Simulation summary

compound  space group  system  functional  ionization energy [eV]
InSbS4  P2/m, monoclinic  nanosheet, 3 ML  DFT (LDA)  6.46
Na2Li2PbSb2  -  (10-11) film, about 8 Å thick (on the ordered crystal's own axes), with In for the outermost Li  TM  4.21
CsRbSb2S4(100) surface  C2, monoclinic  7.9 Å thick  hybrid DFT (HSE06)  4.45
SrIn2I4(100) surface  C2/m, monoclinic  6.1 Å thick  DFT (PBEsol)  5.63